Simulation summary

When an O atom (neighbours Zn at 1.86 Å (which has 4 O), Zn at 1.89 Å (4 O), In at 2.08 Å (5 O)) in amorphous In-Ga-Zn-O (In:Ga:Zn = 1:1:4) (no defects, quench #4, broadening = 1 eV, energy calibrated to expt. ZnO peak) is calculated with r2SCAN with a full core hole (remark: not checked against measurements; a learned potential made the glass), the X-ray absorption cross-section σ at O K-edge peak 1 of 3 is 0.83 Mb, the O K-edge XAS intensity at the top of peak 2 of 3 (as a cross section) is 0.89 Mb and the σ_peak (O K-edge XAS, peak 3 of 3) is 0.36 Mb.